Task: estimate the r2SCAN+U result for triclinic Mn3OF5 [No. 2].
Answer: main component Vzz of the EFG tensor at O -9.24 ×10²¹ V/m², η of the EFG at O 0.02, magnitude of e²qQ/h at the O site 5.72 MHz and highest O NQR frequency 1.72 MHz

Task: estimate the r2SCAN result for tetragonal Al4InBa2Ge3 [No. 115].
Answer: volume-specific absorption cross-section σ_abs/V of a small sphere in H₂O (400–700 nm) 12 μm²/μm³ and volume-specific absorption cross-section σ_abs/V of a small sphere in H₂O (700–1350 nm) 4.7 μm²/μm³